Simulation summary

Q: What does r2SCAN meta-GGA give for SnSi7C2 (Cm) (biaxially strained by -1.6% in the (001) plane)?
A: The a-axis length is 11.79 angstrom, the b is 3.566 angstrom, the c-axis length is 8.912 angstrom, the theoretical density is 3.398 g cm⁻³, the average nearest-neighbor distance is 2.104 angstrom and the shortest Si–neighbor distance in the first coordination shell is 1.903 angstrom.

Task: estimate the r2SCAN meta-GGA result for In2PdNi (Pmmm) (ordered P4/mmm structure).
Answer: a-axis length 3.253 angstrom, b 4.490 angstrom, c-axis length 13.46 angstrom, theoretical density 10.01 g cm⁻³ and average nearest-neighbor distance 2.771 angstrom

Task: estimate the GGA-PBEsol result for HgCu2SiS3Se (Cm).
Answer: a-axis length 7.780 angstrom, b 7.759 angstrom, c-axis length 6.455 angstrom, theoretical density 5.622 g cm⁻³, average nearest-neighbor distance 2.251 angstrom and ∠(a, c) of the conventional cell 126.4 degrees

Q: What does r2SCAN meta-GGA give for ReKBr6 (R-3) (biaxially strained by -2% in the (0001) plane)?
A: The a-axis length is 6.846 angstrom, the c-axis length is 19.26 angstrom, the theoretical density is 4.491 g cm⁻³, the average nearest-neighbor distance is 2.585 angstrom, the shortest Br–neighbor distance in the first coordination shell is 2.481 angstrom and the longest Br bond length in the first coordination shell is 2.481 angstrom.

Q: What does r2SCAN meta-GGA give for Pt9FeCr2 (P4/mmm)?
A: The a-axis length is 3.891 angstrom, the c-axis length is 11.70 angstrom, the theoretical density is 17.95 g cm⁻³ and the average nearest-neighbor distance is 2.739 angstrom.

Q: What does r²SCAN+D3(BJ) give for C7H7Cl2CuN7 (P-1) (at 1.5 GPa)?
A: The a-axis length is 6.812 angstrom, the b is 7.777 angstrom, the c-axis length is 10.30 angstrom, the theoretical density is 2.077 g cm⁻³, the average nearest-neighbor distance is 1.274 angstrom and the shortest Cl–neighbor distance in the first coordination shell is 2.209 angstrom.

Q: What does r2SCAN meta-GGA give for Y6Ag4AlGa (C2/m) (+1.6% biaxial strain in the (010) plane)?
A: The a-axis length is 15.60 angstrom, the b is 5.044 angstrom, the c-axis length is 8.993 angstrom, the theoretical density is 6.091 g cm⁻³, the average nearest-neighbor distance is 3.096 angstrom and the shortest Y–neighbor distance in the first coordination shell is 3.065 angstrom.

Q: What does HSE06 hybrid DFT give for ScYCs2S4 (P-3m1)?
A: The a-axis length is 3.984 angstrom, the c-axis length is 15.94 angstrom, the theoretical density is 4.002 g cm⁻³ and the average nearest-neighbor distance is 2.888 angstrom.